At the r2SCAN+rVV10 level, C6H13NO3 (space group P-1) shows a calculated energy band gap of 5.21 eV.